DFT results

* [PtCl₂(OH)₂(H₂O)₂] in aqueous solution, octahedral, singlet: B3LYP-D4/C-PCM with no outer waters Pt–Cl bond length 2.351 Å, Pt–OH bond length 1.964 Å, Pt–O_w bond distance 2.114 Å